NbFeAl2 (space group P4/mmm) / DFT (r2SCAN) / EFG tensor eigenvalue V_zz for Nb: 3.28 ×10²¹ V/m² / Nb-site field-gradient asymmetry parameter: 0.00 / magnitude of the Nb quadrupole coupling constant: 25.3 MHz / highest ν_NQR(Nb): 4.22 MHz / EFG tensor eigenvalue V_zz for Fe: 3.77 ×10²¹ V/m² / Fe-site field-gradient asymmetry parameter: 0.00
La2Zn4GaAl3 (space group P-4m2) / DFT (r2SCAN) / EFG tensor eigenvalue V_zz for La: 5.32 ×10²¹ V/m² / La-site field-gradient asymmetry parameter: 0.29 / magnitude of the La quadrupole coupling constant: 26.5 MHz / highest ν_NQR(La): 5.63 MHz / EFG tensor eigenvalue V_zz for Ga: -5.68 ×10²¹ V/m² / Ga-site field-gradient asymmetry parameter: 0.00
Ba2SiSe4 (space group Ama2) / r2SCAN+rVV10 / EFG tensor eigenvalue V_zz for Si: 0.60 ×10²¹ V/m² / Si-site field-gradient asymmetry parameter: 0.83
TaRuIrGa (space group I-4m2) / DFT (r2SCAN) / EFG tensor eigenvalue V_zz for Ta: -4.15 ×10²¹ V/m² / Ta-site field-gradient asymmetry parameter: 0.00 / magnitude of the Ta quadrupole coupling constant: 318 MHz / highest ν_NQR(Ta): 68.1 MHz / EFG tensor eigenvalue V_zz for Ru: 4.03 ×10²¹ V/m² / Ru-site field-gradient asymmetry parameter: 0.00
Pt12Cu3Ga (space group P4/mmm) / DFT (r2SCAN) / EFG tensor eigenvalue V_zz for Ga: -0.49 ×10²¹ V/m² / Ga-site field-gradient asymmetry parameter: 0.00 / magnitude of the Ga quadrupole coupling constant: 2.03 MHz / highest ν_NQR(Ga): 1.02 MHz
Hf3Zr2Rh3 (space group Immm) / DFT (r2SCAN) / EFG tensor eigenvalue V_zz for Zr: 8.10 ×10²¹ V/m² / Zr-site field-gradient asymmetry parameter: 0.20 / magnitude of the Zr quadrupole coupling constant: 34.5 MHz / highest ν_NQR(Zr): 10.3 MHz
Sr2SnBi4 (space group I4/mmm) / r2SCAN+rVV10 / EFG tensor eigenvalue V_zz for Sr: 2.79 ×10²¹ V/m² / Sr-site field-gradient asymmetry parameter: 0.15 / magnitude of the Sr quadrupole coupling constant: 20.6 MHz / highest ν_NQR(Sr): 3.42 MHz / EFG tensor eigenvalue V_zz for Sn: 19.0 ×10²¹ V/m² / Sn-site field-gradient asymmetry parameter: 0.00
MnRuO4 (space group I41md) / r2SCAN+U / EFG tensor eigenvalue V_zz for Mn: -3.96 ×10²¹ V/m² / Mn-site field-gradient asymmetry parameter: 0.44 / magnitude of the Mn quadrupole coupling constant: 31.6 MHz / highest ν_NQR(Mn): 9.15 MHz / EFG tensor eigenvalue V_zz for Ru: 13.6 ×10²¹ V/m² / Ru-site field-gradient asymmetry parameter: 0.14
Fe3Rh4In (space group P4/mmm) / DFT (r2SCAN) / EFG tensor eigenvalue V_zz for Rh: 0.89 ×10²¹ V/m² / Rh-site field-gradient asymmetry parameter: 0.58 / EFG tensor eigenvalue V_zz for In: 0.48 ×10²¹ V/m² / In-site field-gradient asymmetry parameter: 0.00 / magnitude of the In quadrupole coupling constant: 8.92 MHz / highest ν_NQR(In): 1.49 MHz
GdYScSbO7 (space group Imma) / DFT (r2SCAN) / EFG tensor eigenvalue V_zz for Sc: 5.08 ×10²¹ V/m² / Sc-site field-gradient asymmetry parameter: 0.40 / magnitude of the Sc quadrupole coupling constant: 27.0 MHz / highest ν_NQR(Sc): 5.69 MHz / EFG tensor eigenvalue V_zz for Sb: 11.7 ×10²¹ V/m² / Sb-site field-gradient asymmetry parameter: 0.34
(C2H6OS)(CHBr3) (space group Cc) / r2SCAN+rVV10 / EFG tensor eigenvalue V_zz for O: 16.4 ×10²¹ V/m² / O-site field-gradient asymmetry parameter: 0.21 / magnitude of the O quadrupole coupling constant: 10.2 MHz / highest ν_NQR(O): 3.02 MHz / EFG tensor eigenvalue V_zz for S: -19.7 ×10²¹ V/m² / S-site field-gradient asymmetry parameter: 0.33
Rh4IrPt4 (space group I4/mmm) / DFT (r2SCAN) / EFG tensor eigenvalue V_zz for Rh: -1.20 ×10²¹ V/m² / Rh-site field-gradient asymmetry parameter: 0.36
LaFe2Ga3 (space group Cmcm) / DFT (r2SCAN) / EFG tensor eigenvalue V_zz for La: -11.0 ×10²¹ V/m² / La-site field-gradient asymmetry parameter: 0.49 / magnitude of the La quadrupole coupling constant: 54.6 MHz / highest ν_NQR(La): 11.4 MHz / EFG tensor eigenvalue V_zz for Fe: -5.54 ×10²¹ V/m² / Fe-site field-gradient asymmetry parameter: 0.42
ZrCl4 (space group P2/c) / r2SCAN+rVV10 / EFG tensor eigenvalue V_zz for Zr: -3.55 ×10²¹ V/m² / Zr-site field-gradient asymmetry parameter: 0.31 / magnitude of the Zr quadrupole coupling constant: 15.1 MHz / highest ν_NQR(Zr): 4.45 MHz
RbMgAcBr6 (space group P-31c) / r2SCAN+rVV10 / EFG tensor eigenvalue V_zz for Rb: -0.076 ×10²¹ V/m² / Rb-site field-gradient asymmetry parameter: 0.00 / magnitude of the Rb quadrupole coupling constant: 0.245 MHz / highest ν_NQR(Rb): 0.123 MHz / EFG tensor eigenvalue V_zz for Mg: -0.151 ×10²¹ V/m² / Mg-site field-gradient asymmetry parameter: 0.00
VIrSi (space group P-6m2) / DFT (r2SCAN) / EFG tensor eigenvalue V_zz for V: -3.12 ×10²¹ V/m² / V-site field-gradient asymmetry parameter: 0.00 / magnitude of the V quadrupole coupling constant: 3.92 MHz / highest ν_NQR(V): 0.839 MHz / EFG tensor eigenvalue V_zz for Si: 6.19 ×10²¹ V/m² / Si-site field-gradient asymmetry parameter: 0.00
Sc4Ru2ZnSn (space group R-3m) / DFT (r2SCAN) / EFG tensor eigenvalue V_zz for Ru: -0.60 ×10²¹ V/m² / Ru-site field-gradient asymmetry parameter: 0.00 / magnitude of the Ru quadrupole coupling constant: 6.63 MHz / highest ν_NQR(Ru): 1.99 MHz / EFG tensor eigenvalue V_zz for Zn: 0.17 ×10²¹ V/m² / Zn-site field-gradient asymmetry parameter: 0.00
CaTi2WO8 (space group C2/m) / DFT (r2SCAN) / EFG tensor eigenvalue V_zz for Ca: -2.92 ×10²¹ V/m² / Ca-site field-gradient asymmetry parameter: 0.78 / magnitude of the Ca quadrupole coupling constant: 2.88 MHz / highest ν_NQR(Ca): 0.577 MHz / EFG tensor eigenvalue V_zz for Ti: 6.52 ×10²¹ V/m² / Ti-site field-gradient asymmetry parameter: 0.24
ZnSnF4 (space group C2/c) / DFT (r2SCAN) / EFG tensor eigenvalue V_zz for Zn: -3.40 ×10²¹ V/m² / Zn-site field-gradient asymmetry parameter: 0.02 / magnitude of the Zn quadrupole coupling constant: 10.0 MHz / highest ν_NQR(Zn): 3.01 MHz / EFG tensor eigenvalue V_zz for Sn: 6.72 ×10²¹ V/m² / Sn-site field-gradient asymmetry parameter: 0.61
MgRuCuZn (space group Pmmm) / DFT (r2SCAN) / EFG tensor eigenvalue V_zz for Zn: 5.95 ×10²¹ V/m² / Zn-site field-gradient asymmetry parameter: 0.53 / magnitude of the Zn quadrupole coupling constant: 17.6 MHz / highest ν_NQR(Zn): 5.02 MHz
TlPdPaS3 (space group Cmcm) / r2SCAN+rVV10 / EFG tensor eigenvalue V_zz for Tl: -9.31 ×10²¹ V/m² / Tl-site field-gradient asymmetry parameter: 0.50
Mg4Pd3Ga (space group P4/mmm) / DFT (r2SCAN) / EFG tensor eigenvalue V_zz for Ga: -0.73 ×10²¹ V/m² / Ga-site field-gradient asymmetry parameter: 0.00 / magnitude of the Ga quadrupole coupling constant: 3.02 MHz / highest ν_NQR(Ga): 1.51 MHz
La12Cu5Ga (space group Immm) / DFT (r2SCAN) / EFG tensor eigenvalue V_zz for Ga: -3.85 ×10²¹ V/m² / Ga-site field-gradient asymmetry parameter: 0.98 / magnitude of the Ga quadrupole coupling constant: 15.9 MHz / highest ν_NQR(Ga): 9.15 MHz
BaRh5P3 (space group Cmcm) / DFT (r2SCAN) / EFG tensor eigenvalue V_zz for Ba: 7.45 ×10²¹ V/m² / Ba-site field-gradient asymmetry parameter: 0.46 / magnitude of the Ba quadrupole coupling constant: 42.5 MHz / highest ν_NQR(Ba): 22.0 MHz
Ho2Si4CN6 (space group P21/c) / DFT (r2SCAN) / EFG tensor eigenvalue V_zz for C: 0.28 ×10²¹ V/m² / C-site field-gradient asymmetry parameter: 0.57
LaZn7Al5 (space group Imm2) / DFT (r2SCAN) / EFG tensor eigenvalue V_zz for La: 3.47 ×10²¹ V/m² / La-site field-gradient asymmetry parameter: 0.56 / magnitude of the La quadrupole coupling constant: 17.3 MHz / highest ν_NQR(La): 3.58 MHz
LaRhSi2 (space group P21/m) / DFT (r2SCAN) / EFG tensor eigenvalue V_zz for La: 1.70 ×10²¹ V/m² / La-site field-gradient asymmetry parameter: 0.37 / magnitude of the La quadrupole coupling constant: 8.46 MHz / highest ν_NQR(La): 1.79 MHz / EFG tensor eigenvalue V_zz for Rh: -5.52 ×10²¹ V/m² / Rh-site field-gradient asymmetry parameter: 0.61
Sr2PtAgN (space group P4/mmm) / DFT (r2SCAN) / EFG tensor eigenvalue V_zz for N: 0.13 ×10²¹ V/m² / N-site field-gradient asymmetry parameter: 0.00 / magnitude of the N quadrupole coupling constant: 0.062 MHz / highest ν_NQR(N): 0.047 MHz
Cs2RhO3 (space group Cmcm) / r2SCAN+rVV10 / EFG tensor eigenvalue V_zz for Rh: -27.1 ×10²¹ V/m² / Rh-site field-gradient asymmetry parameter: 0.45
Ca2Mg2Pd15 (space group R-3m) / DFT (r2SCAN) / EFG tensor eigenvalue V_zz for Ca: 2.33 ×10²¹ V/m² / Ca-site field-gradient asymmetry parameter: 0.00 / magnitude of the Ca quadrupole coupling constant: 2.30 MHz / highest ν_NQR(Ca): 0.493 MHz / EFG tensor eigenvalue V_zz for Mg: 1.57 ×10²¹ V/m² / Mg-site field-gradient asymmetry parameter: 0.00
LaSc3Fe (space group Pm-3m) / DFT (r2SCAN) / EFG tensor eigenvalue V_zz for La: 0.17 ×10²¹ V/m² / La-site field-gradient asymmetry parameter: 0.00 / magnitude of the La quadrupole coupling constant: 0.853 MHz / highest ν_NQR(La): 0.183 MHz / EFG tensor eigenvalue V_zz for Sc: -5.64 ×10²¹ V/m² / Sc-site field-gradient asymmetry parameter: 0.00
C3H2F3N3S (space group P21/c) / r2SCAN+rVV10 / EFG tensor eigenvalue V_zz for S: 16.6 ×10²¹ V/m² / S-site field-gradient asymmetry parameter: 0.88 / magnitude of the S quadrupole coupling constant: 27.9 MHz / highest ν_NQR(S): 15.6 MHz